{"formula": "cubic Li₃Bi", "sg": "Fm-3m, no. 225", "xc": "HSE06+D3", "theoretical energy gap [eV]": 0.9, "expt.": "band gap 0.7 eV (thermal gap)"}